First-principles data

Crystal; Case; Functional; Remark; Result
tetragonal (P42/nmc) Hf0.5Zr0.5O2 with Gd on 6.25% of the cation sites and compensating vacancies on 1.56% of the O sites; clamped to the polar phase's (001) plane at 0% biaxial strain, in its own lowest orientation, one quasi-random Hf15Zr15Gd2O63 cell; r2SCAN+rVV10; -; "ECN(Gd) 7.7; average bond length of Gd 2.351 Å; ECN(Hf) 6.4; average bond length of Hf 2.127 Å; ECN(Zr) 6.4; average bond length of Zr 2.144 Å"
Gd-doped tetragonal (P42/nmc) ZrO2 with Gd on 6.25% of cation sites and compensating vacancies on 1.56% of O sites; clamped to the polar phase's (001) plane at +1% biaxial strain, in its own lowest orientation, one quasi-random Zr30Gd2O63 cell; r2SCAN+rVV10; -; "ECN(Gd) 7.6; average bond length of Gd 2.357 Å; ECN(Zr) 6.2; average bond length of Zr 2.146 Å; ECN(O) 3.2; average bond length of O 2.156 Å"
tetragonal (P42/nmc) HfO2 with Gd on 6.25% of the cation sites and compensating vacancies on 1.56% of the O sites; clamped to the polar phase's (111) plane at -1% biaxial strain, in its own lowest orientation, one quasi-random Hf30Gd2O63 cell; r2SCAN+rVV10; the tetragonal cell is distorted, and is tetragonal only on average; "ECN(Gd) 7.7; average bond length of Gd 2.343 Å; ECN(Hf) 6.6; average bond length of Hf 2.130 Å; ECN(O) 3.4; average bond length of O 2.141 Å"